First-principles data

[r²SCAN+rVV10] W₀.₅Mo₀.₅S₂ [P6₃/mmc], statistically disordered mixed crystal: ΔH_mix = -1.7 meV/atom, regular solution parameter Ω = -0.020 eV per shared site, crystallographic density Dx = 6.24 g/cm^3, volume expansion relative to Vegard's rule = 0.0 %
[r²SCAN with HSE06 band edges] CaIn₂O₄ [Fd-3m], Cl incorporated on the O sublattice: charge-state transition level (0/1+) referenced to the VBM = 3.51 eV, charge-state transition level (0/1+) under the CBM = 0.05 eV
[DFT-r2SCAN] ZrVSi [P4/nmm], (001) surface, ending in Zr over Si: vertical relaxation of surface zirconium (negative towards the centre of the slab) = -0.17 Å
[r²SCAN with HSE06 band edges] MoO₃ [Pna2₁], Mo vacancy defect (remark: further charges may be stable): no. of unpaired e⁻ (charge +2) = 0.00, no. of unpaired e⁻ (charge +1) = 1, no. of unpaired e⁻ (charge 0) = 0.00, no. of unpaired e⁻ (charge -2) = 2, no. of unpaired e⁻ (charge -6) = 0.00
[DFT-r2SCAN] matlockite-type BaClF (1 0 0) [P4/nmm], top layer a half layer of BaClF, then BaClF: surface energy per unit area = 0.54 J/m²
[DFT-r2SCAN] BaLu₂O₄ (1 0 0) [Pnma], top layer a half layer of Ba, then O: surface energy per unit area = 1.01 J/m²
[DFT-r2SCAN] corundum (Al₂O₃), Cu–C complex (Cuᵢ–C_O) (remark: a level of C_O–Cu_i may be missing): charge-state transition level (0/1+) referenced to the VBM = 2.91 eV, charge-state transition level (1-/0) referenced to the VBM = 4.37 eV
[r²SCAN+U] SrCoRuO₆ (11-20) [P312], top layer 2 O, then O, from the bulk band edges: electron affinity (EA) = 5.95 eV
[r²SCAN+U] FeO (1 1 1) [C2/c], top layer O, then 2 Fe: surface energy per unit area = 0.87 J/m²
[DFT-r2SCAN] YFe₂Ge₂ (1 0 1) [I4/mmm], top layer Fe, then Ge: WF = 4.45 eV
[DFT-r2SCAN] ZnGa2Se4 [P-42m], self-trapped hole (remark: no self-trapped carrier was found): energy gain upon self-trapping = 0.00 eV
[DFT-HSE06] anorpiment (As2S3) [P-1], (010) surface, ending in S over S and As, from the bulk band edges: E_vac − E_VBM = 6.42 eV
[r²SCAN on a learned potential's paths] BeAs₂ [C2/c], Be vacancy diffusion, path: the easiest: migration energy = 1.92 eV
[DFT-HSE06] quartz (SiO₂) [P3₂21], H–N complex (Hᵢ–N_O) (remark: N_O–H_i(-2) is lower with its parts further apart): complex binding energy (> 0 is attractive) for N_O¹⁻ + Hᵢ¹⁻ -> (N_O-Hᵢ)²⁻ = -0.93 eV
[DD-RSH-CAM] Cd₃BeS₄ [P-43m], S-on-Cd antisite (remark: further charges may be stable): charge-state transition level (2+/3+) referenced to the VBM = 0.50 eV, charge-state transition level (2+/3+) under the CBM = 2.79 eV, charge-state transition level (1+/2+) referenced to the VBM = 0.76 eV, charge-state transition level (1+/2+) under the CBM = 2.54 eV, charge-state transition level (0/1+) referenced to the VBM = 1.14 eV, charge-state transition level (0/1+) under the CBM = 2.16 eV
[r²SCAN+rVV10] Nd(NH₂SO₃)₃·2H₂O (0 1 -1) [P-1], top layer O (out of HO), then H, H (out of HO) and HSO, from the bulk band edges (remark: 4f levels left out): E_vac − E_VBM = 8.11 eV